DFT results

Compound  Symmetry  System  Functional  Remark  Result  experiment
lithium bismuthate  C2/m  -  DFT (PBE)  -  calculated energy gap 1.16 eV  LiBiO3 (Pccn): optical gap = 1.63 eV (diffuse reflectance)
GeSn2C3  P3m1  pressure: 4 GPa  rev-vdW-DF2  -  electronic DOS in a window of about ±0.2 eV centered on the Fermi energy 0.251 states/eV per atom  -
Sn2SbVO6  Amm2  using the Sn2SbNbO6 cell parameters  rev-vdW-DF2  -  calculated smallest valence-to-conduction band gap at the same k-point 1.298 eV  -
MnHg2Te3  Cm  +4.5% shear strain between [010] and [001]  DFT-LDA  -  net magnetization 0.00 μB/atom  -
Sn2GeSi  Pmm2  -2% biaxial strain in the (001) plane  DFT (PBE)  without LO-TO splitting  highest phonon wavenumber at q = 0 (without LO–TO splitting) 339 cm^-1  -
ordered Sn0.75Si0.25C  P-43m  -  TPSS  -  calculated smallest valence-to-conduction band gap at the same k-point 1.630 eV  -
PdCu7In4  P-3m1  -1% [11-20] uniaxial strain  PET-OMAD-S (machine-learned potential)  -  strain energy -1.287 meV atom⁻¹; σ_uniaxial (tensile > 0) 1.859 GPa  -
BaCaTi2O6  P4/mmm  P4/mmm chemical order, 33% hetero-pairs  PBE0  -  calculated energy gap 3.98 eV  -